Calculated properties

ωB97M-V//ωB97X-D3(BJ) predicts that the gas-phase dissociative electron attachment e⁻ + CH2Ph → C7H6 (SMILES [CH]c1ccccc1) + H⁻ (parent molecule: benzyl radical) (remark: not checked against measurements; a ground state's spin is unsure) has a thermochemical threshold at 0 K of 3.95 eV. PBEsol at r2SCAN's lattice gives phosphorus incorporated on the nitrogen sublattice in beta-Si<sub>3</sub>N<sub>4</sub> (space group #176) (C3-symmetric defect with net charge +2) a bond length r(P–N) in the defect centre of 1.846 angstrom. optB88-vdW//r2SCAN+rVV10 gives the reaction [C4H10O3P]H* + Hf(NEtMe)4 → [C4H10O3P]Hf(NEtMe)3* + HNEtMe (Hf(NEtMe)4 = tetrakis(ethylmethylamido)hafnium) at a full inhibitor layer of butylphosphonic acid (bound by BuPO3H2 → PC4H10O3* + ½ H2; 5.7 per nm²), less one molecule per cell, on pristine Ru(0001) (in-plane cell area 1.57 nm²) (remark: not checked against measurements; a chelated product may be lower; a product has no bond to the surface, and might desorb; the reference layer relaxed to a lower form) a final-state energy with products adsorbed, relative to reactants at infinite separation of -1.87 eV. ωB97M-V/C-PCM//B3LYP-D4 predicts that the aqueous cleavage of the Ti-O bond of Ti(OH)3-OTi(OH)3 (a cluster model of TiO2) by HF2⁻ with NH4⁺ (3 further explicit waters, etchant at 1 mol/L, its parts already together, a path on which the metal first binds the new group) (remark: this method missed its lab check; includes the metal's uptake of water; the metal may hold too few waters; forms with a further bridge, which can be much lower, were left out) has a Gibbs free energy of the product complex relative to the separated reactants at 25 °C of -24.2 kJ/mol. PBEsol ΔSCF on r2SCAN+rVV10 geometries predicts that a surface Mo atom (bonded to 2 H, O and 10 Mo, and to B of the adsorbate; 1.1 Å below the adsorbate-free surface's top heavy atom) beside reacted B2H6 (split into B2H5 (on Mo and O) and H (on Mo)) on (110) surface of molybdenum with a 2×1 superstructure of oxygen in threefold hollows at half-monolayer coverage (adsorption density 0.89 nm⁻²) (remark: its lab check passed, but had no case like this; other products may be lower) has a Mo 3d5/2 core-level binding energy relative to E<sub>F</sub> (calibrated against one experimental peak) of 227.98 eV and an E<sub>B</sub>(Mo 3d5/2) − E<sub>B</sub>(substrate Mo 3d5/2) of 0.08 eV. PBE0-D3(BJ) gives gaseous Ru(allyl)2(cod) (cod: 1,5-cyclooctadiene) a dipole moment of 0.20 D, an energy of the highest occupied molecular orbital of -6.08 eV, a calculated HOMO-LUMO energy gap of 5.86 eV, a zero point energy of 861.6 kJ/mol, an entropy at 298 K and standard pressure of 477 J/(mol K) and a harmonic wavenumber of the strongest infrared band of 3009 1/cm. harmonic transition-state theory on optB88-vdW//rev-vdW-DF2 gives the reaction TaCp(CO)3* → TaCp(CO)2* + CO* on Al-terminated Al3Ta(110) (remark: the same calculation in rev-vdW-DF2 missed its lab check on barriers) a lg(k<sub>fwd</sub>/s⁻¹) at 200 °C of 0.8, a lg(k<sub>fwd</sub>/s⁻¹) at 300 °C of 3.0, a lg(k<sub>fwd</sub>/s⁻¹) at 400 °C of 4.6 and a common logarithm of the rate constant of the back reaction in s⁻¹ per site, at 300 °C and unit coverages of 2.8. r2SCAN+rVV10 gives the etch step (*O)3SiCl + HCl(g) → (*O)2SiCl2 + *OH (HCl breaking the Si-O back bond) on OH-functionalized amorphous SiO<sub>2</sub> at 4.1 OH/nm² (surface Si with pre-reaction bonds to O of 1.61, 1.62 and 1.64 Å and to Cl of 2.04 Å, of which the 1.64 Å one breaks, lateral cell area 1.45 nm²) (remark: one patch of a glass that a learned potential made; one site of one small amorphous model; the reference surface relaxed to a lower form; the surface is metastable, as it has a lower form) a μ<sub>⊥</sub>(products adsorbed) − μ<sub>⊥</sub>(initial surface) per cell, positive toward the vacuum of 0.00 e Å.